Computed values

GaBa₄SbO₈ (space group Cmmm)
functional: HSE06
calculated band gap: 4.34 eV

AlAu₂Ag₅ (space group Pbam)
functional: r²SCAN
mean Bader basin volume (Ag): 16.7 Å³
mean Bader basin volume (Au): 21.6 Å³
mean Bader basin volume (Al): 9.4 Å³

La8Ge5Sb (space group I-4)
functional: r²SCAN
field gradient Vzz (Sb): 6.33 ×10²¹ V/m²
field gradient's asymmetry (Sb): 0.00
quadrupole coupling size (Sb): 83.1 MHz
highest NQR line (Sb): 24.9 MHz

MgIBr (space group C2/m)
functional: r²SCAN+rVV10
nearest neighbours (Mg–Br): 2.67 Å
nearest neighbours (Mg–I): 2.90 Å

Fe₂SrPN (space group Cmcm)
functional: r²SCAN
formation energy: -0.70 eV/atom

ilmenite-type AgSbO₃, recoil-free γ-ray resonance absorption by antimony-121
functional: r²SCAN
isomer shift against InSb (Sb): 7.46 mm/s
quadrupole coupling (Sb): -1.72 mm/s
field gradient Vzz (Sb): 3.93 ×10²¹ V/m²
field gradient's asymmetry (Sb): 0.00

SnGa₃Zn (space group P2₁/m), recoil-free γ-ray resonance absorption by tin-119
functional: r²SCAN
isomer shift against CaSnO3 or SnO2 (Sn): 2.26 mm/s
quadrupole splitting (Sn): 0.67 mm/s
field gradient Vzz (Sn): -7.62 ×10²¹ V/m²
field gradient's asymmetry (Sn): 0.59

Ca2PtSi2 (space group C2/m)
functional: r²SCAN
absorption of a small sphere in water (400 to 700 nm): 22 μm²/μm³
absorption of a small sphere in water (700 to 1350 nm): 7.3 μm²/μm³